Calculated properties

When CuCr2Se2SCl (P3m1) is calculated with r2SCAN (remark: the magnetic order is undecided), the net moment is 0.86 μB per atom. When Sr2La6O11 (C2/m) is calculated with r2SCAN, the net moment is 0.00 μB per atom. When AuRbSe2 (C2/c, no. 15) is calculated with HSEsol, the net moment is 0.00 μB per atom. We ran r2SCAN on WUO6 (C2/c, no. 15) and found that its net moment is 0.00 μB per atom. When MnLi2OSe (P4_2/mmc, no. 131) is calculated with r2SCAN, the net moment is 0.00 μB per atom. When LiMo2S4F (P-3m1) is calculated with r2SCAN+rVV10, the net moment is 0.00 μB per atom. We ran r2SCAN on ULaOF5 (P-6m2, no. 187) and found that its net moment is 0.00 μB per atom. When IrPb2CaO6 (P2_1/c, no. 14) is calculated with r2SCAN, the net moment is 0.00 μB per atom.